Relaxed structures from a DFT study of interstitial H near the interface of amorphous Al2O3 on SnO(001)

They can include metastable forms and reference structures, such as a clean host or a free molecule. Learned potentials proposed many of the starting structures, and made any amorphous part.

A periodic cell (Al50HO123Sn48, charge -1), relaxed in HSE06+D3(BJ):
222
Lattice="10.7281 0 0 0 10.7281 0 0 0 28.4067" pbc="T T T"
Sn 7.082 1.94 1.721
Sn 4.547 4.621 1.709
Sn 9.95 4.702 1.689
Sn 7.154 7.345 1.697
Sn 9.681 10.09 1.713
Sn 1.737 2.03 1.751
Sn 1.821 7.456 1.864
Sn 4.282 9.999 1.896
O 8.551 3.327 2.728
O 0.28 0.736 2.841
O 8.616 6.015 2.82
O 3.243 6.051 2.797
O 5.693 8.616 2.835
O 0.337 8.789 2.845
O 5.633 0.573 2.885
O 3.189 3.351 2.906
O 5.931 5.935 2.865
O 0.583 6.111 2.905
O 8.388 8.698 2.918
O 2.945 0.671 2.981
O 8.308 0.662 2.977
O 5.867 3.252 2.956
O 0.494 3.417 2.978
O 3.017 8.703 3.153
Sn 9.762 2.042 4.022
Sn 7.257 4.632 3.985
Sn 1.872 4.706 4.047
Sn 9.814 7.383 4.016
Sn 4.428 1.989 4.08
Sn 4.513 7.276 4.066
Sn 7.035 10.002 4.056
Sn 1.596 10.109 4.106
Sn 1.758 1.946 6.528
Sn 7.108 1.896 6.529
Sn 4.582 4.586 6.535
Sn 9.942 4.611 6.516
Sn 1.816 7.307 6.528
Sn 7.17 7.262 6.532
Sn 4.348 9.947 6.544
Sn 9.705 9.967 6.521
O 5.67 0.546 7.636
O 0.313 0.602 7.588
O 8.569 3.238 7.559
O 3.205 3.262 7.609
O 8.615 5.93 7.618
O 3.255 5.952 7.594
O 0.357 8.646 7.597
O 5.723 8.584 7.604
O 2.986 0.581 7.687
O 8.349 0.556 7.7
O 5.886 3.226 7.742
O 0.518 3.284 7.728
O 5.941 5.902 7.711
O 0.579 5.963 7.687
O 8.409 8.606 7.715
O 3.046 8.629 7.758
Sn 4.435 1.9 8.824
Sn 9.799 1.911 8.788
Sn 1.895 4.612 8.807
Sn 7.276 4.567 8.807
Sn 4.493 7.259 8.82
Sn 9.859 7.283 8.806
Sn 7.033 9.934 8.822
Sn 1.661 9.976 8.806
Sn 9.947 4.429 11.245
Sn 1.741 1.847 11.262
Sn 4.705 4.518 11.346
Sn 1.892 7.207 11.286
Sn 4.343 9.884 11.347
Sn 9.623 9.915 11.316
Sn 7.147 1.874 11.376
Sn 7.185 7.13 11.368
O 8.743 3 12.197
O 8.787 5.912 12.187
O 0.24 0.523 12.321
O 3.285 3.172 12.29
O 3.339 5.878 12.346
O 0.303 8.546 12.342
O 5.708 8.554 12.412
O 8.254 0.402 12.523
O 2.909 0.52 12.473
O 5.59 0.471 12.486
O 0.621 3.187 12.529
O 0.709 5.884 12.48
O 5.997 5.881 12.623
O 8.383 8.464 12.637
O 3 8.563 12.561
O 5.926 3.123 12.653
Sn 9.894 7.128 13.337
Sn 2.039 4.485 13.527
Sn 4.372 1.829 13.641
Sn 9.824 1.9 13.591
Sn 1.596 9.93 13.589
Sn 4.476 7.208 13.674
Sn 6.953 9.864 13.651
Sn 6.589 4.496 14.194
H 4.81 4.565 14.586
O 10.526 4.561 15.638
Al 10.424 6.52 15.857
O 1.53 6.274 16.068
O 3.092 8.823 16.449
Al 1.415 4.545 16.516
O 0.117 8.203 16.672
O 8.976 6.06 16.924
Al 1.887 7.735 16.946
O 2.611 3.5 17.081
Al 9.579 4.392 17.107
O 8.912 0.056 17.329
O 0.592 1.607 17.346
O 8.682 2.986 17.619
Al 9.893 9.3 17.641
Al 3.889 9.796 17.6
O 5.873 4.056 17.672
Al 2.209 2.015 17.833
O 3.41 0.711 17.925
Al 9.727 1.527 17.901
O 8.335 8.55 17.978
O 5.68 9.419 17.99
O 0.322 4.723 18.066
Al 7.362 10.224 18.189
Al 7.008 2.992 18.395
Al 8.394 6.855 18.377
O 4.411 6.692 18.499
O 6.739 1.25 18.716
O 1.764 7.12 18.656
O 6.795 6.645 18.919
Al 5.765 5.159 19.018
Al 5.572 7.913 18.976
O 3.097 9.325 19.128
O 0.005 9.441 19.213
Al 0.526 5.933 19.361
O 9.614 1.237 19.622
O 9.489 6.21 19.592
O 2.23 1.955 19.699
Al 3.257 6.179 19.689
Al 3.043 0.29 19.824
O 7.094 4.091 19.823
Al 1.606 8.592 19.927
O 7.702 10.127 19.976
O 1.913 5.04 20.211
O 4.582 5.15 20.423
Al 9.564 10.097 20.45
Al 6.448 0.788 20.474
O 4.588 0.601 20.66
O 5.711 8.404 20.704
Al 2.121 3.326 20.81
O 0.571 7.297 20.778
O 3.022 7.364 21.037
Al 10.013 2.029 21.089
O 1.91 10.007 21.087
O 8.963 8.485 21.311
O 6.271 2.299 21.437
Al 9.444 6.701 21.359
Al 7.252 9.017 21.526
O 0.594 3.076 21.591
Al 7.268 3.891 21.581
O 10.088 0.408 21.841
O 3.585 3.18 21.804
O 8.872 3.158 21.821
O 7.897 5.814 21.902
Al 4.484 7.932 21.904
Al 4.646 1.808 21.967
Al 1.514 6.433 22.059
O 6.87 10.685 22.104
Al 4.363 4.854 22.21
O 10.606 5.601 22.34
O 5.014 6.499 22.715
Al 2.116 9.479 22.736
Al 10.132 3.92 22.906
O 2.657 5.297 22.895
O 6.03 4.329 23.004
O 3.877 9.22 22.958
Al 6.752 6.359 23.128
O 6.925 8.245 23.085
O 1.519 7.847 23.222
Al 7.395 0.614 23.61
Al 10.521 0.574 23.556
O 4.409 1.084 23.552
O 1.384 10.61 23.833
O 10.514 2.301 23.906
O 7.307 2.271 24.116
O 8.955 10.683 24.108
O 9.141 4.402 24.324
Al 4.683 9.981 24.35
O 4.014 3.668 24.645
Al 2.681 4.825 24.619
Al 5.878 3.35 24.665
O 7.163 6.633 24.83
O 6.428 10.398 24.814
Al 1.475 7.441 24.925
Al 6.947 8.441 24.885
Al 3.752 1.825 25.088
O 1.096 4.298 25.182
O 5.154 8.407 25.241
Al 8.409 2.992 25.4
O 2.913 6.433 25.403
O 10.696 6.716 25.439
Al 0.509 2.547 25.543
O 3.622 10.618 25.625
O 2.108 1.83 25.681
Al 10.109 5.025 25.679
O 1.461 8.903 25.8
Al 1.703 10.72 25.796
O 10.702 0.574 25.924
O 5.314 2.037 25.878
O 7.003 4.027 25.879
Al 9.1 10.592 25.89
O 8.488 8.854 25.999
Al 7.084 5.71 26.326
Al 4.34 7.212 26.288
Al 6.332 0.739 26.417
O 8.036 1.173 26.411
O 9.874 3.316 26.423
Al 9.616 7.547 26.642
O 8.794 5.971 26.828
O 5.566 6.221 26.965
O 3.445 8.239 27.424
Al 3.895 9.995 27.397
Al 1.618 8.682 27.597
O 5.535 10.504 27.573
O 2.14 10.404 27.667
O 10.695 8.147 27.85

A periodic cell (Al100O246Sn96), relaxed in HSE06+D3(BJ):
442
Lattice="10.7281 10.7281 0 -10.7281 10.7281 0 0 0 28.4067" pbc="T T T"
Sn 1.75 2.022 1.747
Sn 4.546 4.611 1.703
Sn -0.775 4.709 1.683
Sn -3.568 7.346 1.69
Sn 7.16 7.346 1.69
Sn -1.029 10.092 1.706
Sn 9.699 10.092 1.706
Sn -3.635 12.665 1.712
Sn 7.093 12.665 1.712
Sn 1.75 12.75 1.747
Sn 4.546 15.339 1.703
Sn -0.775 15.437 1.683
Sn 1.828 7.448 1.865
Sn -6.434 9.984 1.889
Sn 4.295 9.984 1.889
Sn 1.828 18.176 1.865
O -2.172 3.336 2.734
O -2.172 14.064 2.734
O -2.113 6.022 2.828
O 3.243 6.032 2.812
O -5.02 8.608 2.849
O 5.708 8.608 2.849
O -2.113 16.75 2.828
O 3.243 16.76 2.812
O 0.299 0.736 2.852
O 3.194 3.338 2.922
O -4.798 5.928 2.856
O 0.582 6.114 2.919
O -2.327 8.706 2.915
O 8.401 8.706 2.915
O 0.348 8.793 2.85
O -5.079 11.291 2.882
O 5.65 11.291 2.882
O 0.299 11.464 2.852
O 3.194 14.066 2.922
O -4.798 16.656 2.856
O 0.582 16.842 2.919
O 0.349 19.521 2.85
O 0.499 3.418 2.971
O -7.766 11.389 2.989
O -2.403 11.4 2.982
O 2.962 11.389 2.989
O 8.325 11.4 2.982
O -4.856 13.972 2.955
O 5.872 13.972 2.955
O 0.499 14.146 2.971
O -7.701 8.685 3.17
O 3.027 8.685 3.17
Sn -0.956 2.046 4.013
Sn -3.47 4.632 3.972
Sn 1.874 4.699 4.042
Sn -0.908 7.388 4.009
Sn -3.678 10.004 4.044
Sn 7.05 10.004 4.044
Sn -0.956 12.774 4.013
Sn -3.47 15.36 3.972
Sn 1.874 15.427 4.042
Sn -0.908 18.116 4.009
Sn -6.206 7.264 4.06
Sn 4.522 7.264 4.06
Sn -9.118 10.104 4.101
Sn 1.61 10.104 4.101
Sn -6.287 12.704 4.071
Sn 4.441 12.704 4.071
Sn 1.773 1.939 6.534
Sn -0.792 4.613 6.518
Sn 4.571 4.579 6.53
Sn -3.538 7.269 6.525
Sn 1.827 7.304 6.531
Sn 7.19 7.269 6.525
Sn -6.346 9.943 6.535
Sn 4.382 9.943 6.535
Sn -0.985 9.974 6.529
Sn 9.743 9.974 6.529
Sn -3.595 12.629 6.526
Sn 7.133 12.629 6.526
Sn 1.773 12.667 6.534
Sn -0.792 15.341 6.518
Sn 4.571 15.307 6.53
Sn 1.827 18.032 6.531
O 0.349 0.602 7.63
O -2.161 3.252 7.602
O 3.201 3.256 7.649
O -2.117 5.937 7.648
O 3.247 5.939 7.629
O -4.969 8.589 7.621
O 0.389 8.647 7.623
O 5.759 8.589 7.621
O -5.018 11.269 7.64
O 0.349 11.33 7.63
O 5.711 11.269 7.64
O -2.161 13.98 7.602
O 3.201 13.984 7.649
O -2.117 16.665 7.648
O 3.247 16.667 7.629
O 0.389 19.375 7.623
O 0.512 3.283 7.734
O -4.795 5.907 7.695
O 0.572 5.966 7.697
O -2.285 8.614 7.731
O 8.443 8.614 7.731
O -7.702 11.302 7.696
O -2.338 11.301 7.723
O 3.026 11.302 7.696
O 8.39 11.301 7.723
O -4.845 13.952 7.737
O 0.512 14.011 7.734
O 5.883 13.952 7.737
O -4.795 16.635 7.695
O 0.572 16.694 7.697
O -7.646 8.617 7.768
O 3.082 8.617 7.768
Sn -0.912 1.921 8.796
Sn -3.468 4.577 8.799
Sn 1.891 4.611 8.804
Sn -6.216 7.256 8.807
Sn -0.855 7.283 8.805
Sn 4.513 7.256 8.807
Sn -3.663 9.941 8.811
Sn 7.065 9.941 8.811
Sn -9.027 9.97 8.809
Sn 1.701 9.97 8.809
Sn -6.27 12.62 8.812
Sn -0.912 12.649 8.796
Sn 4.458 12.62 8.812
Sn -3.468 15.305 8.799
Sn 1.891 15.339 8.804
Sn -0.855 18.011 8.805
Sn -0.76 4.459 11.242
Sn -0.76 15.187 11.242
Sn 1.799 1.814 11.26
Sn -3.564 7.225 11.302
Sn 1.925 7.225 11.287
Sn 7.164 7.225 11.302
Sn -0.987 9.924 11.288
Sn 9.741 9.924 11.288
Sn 1.799 12.542 11.26
Sn -3.591 12.555 11.322
Sn 7.137 12.555 11.322
Sn -6.078 15.245 11.282
Sn 4.65 15.245 11.282
Sn 1.925 17.953 11.287
Sn -6.341 9.885 11.353
Sn 4.387 9.885 11.353
O -2.049 5.846 12.35
O -7.464 13.886 12.318
O 3.264 13.886 12.318
O -2.049 16.574 12.35
O 0.332 0.515 12.355
O -2.122 3.16 12.371
O 0.633 5.871 12.416
O 3.312 5.859 12.376
O 0.387 8.538 12.366
O -4.945 8.556 12.433
O 5.783 8.556 12.433
O 0.332 11.243 12.355
O -2.122 13.888 12.371
O 0.633 16.599 12.416
O 3.312 16.587 12.376
O 0.387 19.266 12.366
O 0.565 3.175 12.466
O -4.727 5.855 12.481
O -7.717 11.229 12.503
O -5.028 11.228 12.457
O -2.36 11.187 12.494
O 3.011 11.229 12.503
O 5.7 11.228 12.457
O 8.368 11.187 12.494
O 0.565 13.903 12.466
O -4.727 16.583 12.481
O -7.641 8.54 12.599
O -2.261 8.491 12.584
O 3.087 8.54 12.599
O 8.467 8.491 12.584
O -4.805 13.909 12.55
O 5.923 13.909 12.55
Sn -0.811 7.162 13.356
Sn -0.811 17.89 13.356
Sn 1.978 4.473 13.51
Sn 1.978 15.202 13.51
Sn -0.866 1.856 13.606
Sn -3.423 4.505 13.612
Sn -9.035 9.917 13.639
Sn -3.666 9.893 13.639
Sn 1.693 9.917 13.639
Sn 7.062 9.893 13.639
Sn -6.275 12.586 13.633
Sn -0.866 12.584 13.606
Sn 4.453 12.586 13.633
Sn -3.423 15.234 13.612
Sn -6.197 7.18 13.666
Sn 4.532 7.18 13.666
O -0.239 4.565 15.643
O -0.239 15.293 15.643
Al -0.322 6.525 15.891
Al -0.322 17.253 15.891
O 1.511 6.265 16.071
O 1.511 16.993 16.071
O -7.647 8.806 16.428
O 3.081 8.806 16.428
Al 1.369 4.543 16.549
Al 1.369 15.271 16.549
O 0.1 8.205 16.668
O 0.1 18.933 16.668
O -1.781 6.062 16.926
O -1.781 16.791 16.926
O 2.578 3.473 17.019
Al 1.876 7.727 16.96
O 2.578 14.201 17.019
Al 1.876 18.455 16.96
Al -1.187 4.393 17.124
Al -1.187 15.121 17.124
O 0.551 1.617 17.328
O -1.844 10.778 17.32
O 8.884 10.778 17.32
O 0.551 12.345 17.328
O -2.087 2.982 17.604
Al -0.86 9.297 17.649
Al -6.865 9.788 17.594
Al 3.863 9.788 17.594
O -2.087 13.711 17.604
Al -0.86 20.025 17.649
O -4.912 14.769 17.685
O 5.816 14.769 17.685
Al -8.552 12.733 17.817
Al 2.177 12.733 17.817
Al -1.038 1.524 17.901
O -7.351 11.431 17.897
O 3.377 11.431 17.897
Al -1.038 12.252 17.901
O -2.419 8.545 17.972
O 8.309 8.545 17.972
O -5.076 9.412 17.982
O 5.652 9.412 17.982
O 0.291 4.723 18.07
O 0.291 15.451 18.07
Al -3.394 10.22 18.194
Al 7.334 10.22 18.194
Al -2.368 6.855 18.387
Al -3.763 13.712 18.395
Al 6.965 13.712 18.395
Al -2.368 17.583 18.387
O -6.358 6.697 18.497
O 4.37 6.697 18.497
O 1.728 7.117 18.657
O -4.018 11.968 18.711
O 6.71 11.968 18.711
O 1.728 17.846 18.657
O -3.969 6.641 18.914
O -3.969 17.369 18.914
Al -4.991 5.15 19.026
Al -5.19 7.909 18.978
Al 5.538 7.909 18.978
Al -4.991 15.878 19.026
O -7.673 9.324 19.111
O 3.055 9.324 19.111
O -0.024 9.437 19.216
O -0.024 20.165 19.216
Al 0.499 5.934 19.379
Al 0.499 16.662 19.379
O -1.146 1.237 19.618
O -1.269 6.204 19.593
O -1.146 11.966 19.618
O -1.269 16.932 19.593
Al 3.234 6.176 19.699
O -8.523 12.684 19.678
O 2.205 12.684 19.678
Al 3.234 16.904 19.699
O -3.653 4.089 19.818
Al -7.716 11.015 19.82
Al 3.012 11.015 19.82
O -3.653 14.817 19.818
Al 1.58 8.588 19.934
Al 1.58 19.316 19.934
O -3.054 10.121 19.975
O 7.674 10.121 19.975
O 1.891 5.031 20.197
O 1.891 15.759 20.197
O 4.561 5.155 20.429
O 4.561 15.883 20.429
Al -1.194 10.09 20.456
Al 9.534 10.09 20.456
Al -4.309 11.512 20.474
Al 6.42 11.512 20.474
O -5.048 8.401 20.703
O 5.68 8.401 20.703
O -6.171 11.328 20.65
O 4.557 11.328 20.65
Al 2.093 3.32 20.804
O 0.543 7.292 20.78
Al 2.093 14.048 20.804
O 0.543 18.02 20.78
O 2.99 7.369 21.036
O 2.991 18.097 21.036
Al -0.747 2.027 21.087
O -8.841 10.008 21.084
O 1.887 10.008 21.084
Al -0.747 12.756 21.087
O -1.796 8.479 21.311
O -1.796 19.207 21.311
Al -1.32 6.695 21.365
O -4.486 13.026 21.429
O 6.242 13.026 21.429
Al -1.32 17.423 21.365
Al -3.507 9.014 21.53
Al 7.221 9.014 21.53
O 0.565 3.073 21.581
Al -3.488 3.889 21.58
O 0.565 13.801 21.581
Al -3.488 14.617 21.58
O -1.886 3.157 21.822
O -0.668 11.134 21.838
O 10.06 11.134 21.838
O -7.173 13.906 21.797
O -1.886 13.885 21.822
O 3.556 13.906 21.797
O -2.864 5.813 21.902
Al -6.272 7.929 21.909
Al 4.456 7.929 21.909
O -2.864 16.541 21.902
Al -6.111 12.534 21.962
Al 4.617 12.534 21.962
Al 1.481 6.437 22.072
O -3.886 10.684 22.102
O 6.842 10.684 22.102
Al 1.481 17.165 22.072
Al 4.334 4.85 22.217
Al 4.334 15.578 22.217
O -0.153 5.598 22.339
O -0.153 16.326 22.339
O -5.746 6.497 22.722
O 4.982 6.497 22.722
Al -8.638 9.484 22.736
Al 2.09 9.484 22.736
Al -0.625 3.917 22.908
O 2.624 5.296 22.894
Al -0.625 14.645 22.908
O 2.624 16.025 22.894
O -6.878 9.22 22.957
O 3.85 9.22 22.957
O -4.725 15.055 23.002
O 6.003 15.055 23.002
Al -4.008 6.355 23.132
O -3.836 8.244 23.088
O 6.892 8.244 23.088
Al -4.008 17.083 23.132
O 1.489 7.852 23.224
O 1.489 18.58 23.224
O -6.346 11.812 23.547
O 4.382 11.812 23.547
Al -0.235 0.577 23.554
Al -3.362 11.345 23.609
Al -0.235 11.305 23.554
Al 7.367 11.345 23.609
O -9.372 10.614 23.831
O 1.356 10.614 23.831
O -0.239 2.304 23.903
O -0.239 13.032 23.903
O -1.801 10.686 24.107
O 8.927 10.686 24.107
O -3.448 13.001 24.118
O 7.28 13.001 24.118
O -1.615 4.404 24.326
Al -6.07 9.983 24.345
Al 4.659 9.983 24.345
O -1.615 15.132 24.326
Al 2.651 4.828 24.62
O -6.741 14.4 24.637
O 3.987 14.4 24.637
Al 2.651 15.556 24.62
Al -4.877 14.08 24.665
Al 5.852 14.08 24.665
O -3.595 6.633 24.834
O -4.326 10.4 24.816
O 6.402 10.4 24.816
O -3.595 17.361 24.834
Al 1.448 7.445 24.928
Al -3.807 8.441 24.889
Al 6.921 8.441 24.889
Al 1.448 18.173 24.928
Al -7.004 12.558 25.081
Al 3.724 12.558 25.081
O 1.068 4.302 25.183
O -5.601 8.412 25.248
O 5.127 8.412 25.248
O 1.068 15.03 25.183
Al -2.348 2.996 25.403
O 2.887 6.436 25.403
O -0.057 6.719 25.446
Al -2.348 13.724 25.403
O 2.887 17.164 25.403
O -0.057 17.447 25.446
Al 0.481 2.55 25.542
Al 0.481 13.278 25.542
O -7.137 10.618 25.616
O 3.591 10.618 25.616
Al -0.646 5.028 25.681
O -8.646 12.561 25.679
O 2.082 12.561 25.679
Al -0.646 15.756 25.681
O 1.429 8.91 25.799
Al -9.055 10.727 25.788
Al 1.673 10.727 25.788
O 1.429 19.638 25.799
O -0.054 0.579 25.925
O -3.755 4.029 25.882
Al -1.657 10.596 25.888
Al 9.071 10.596 25.888
O -0.054 11.307 25.925
O -5.446 12.768 25.875
O 5.282 12.768 25.875
O -3.755 14.757 25.882
O -2.263 8.857 26.006
O 8.465 8.857 26.006
Al -3.67 5.713 26.331
Al -6.413 7.211 26.289
Al 4.315 7.211 26.289
Al -3.67 16.441 26.331
O -0.881 3.319 26.425
Al -4.426 11.471 26.415
Al 6.302 11.471 26.415
O -2.722 11.902 26.416
O 8.006 11.902 26.416
O -0.881 14.047 26.425
Al -1.135 7.55 26.649
Al -1.135 18.278 26.649
O -1.961 5.975 26.835
O -1.961 16.703 26.835
O -5.185 6.228 26.979
O 5.543 6.228 26.979
O -7.313 8.241 27.424
O 3.415 8.241 27.424
Al -6.86 9.996 27.372
Al 3.868 9.996 27.372
Al 1.593 8.689 27.588
O -5.228 10.518 27.579
O 5.5 10.518 27.579
Al 1.593 19.417 27.588
O -8.609 10.408 27.67
O 2.119 10.408 27.67
O -0.051 8.144 27.864
O -0.051 18.872 27.864
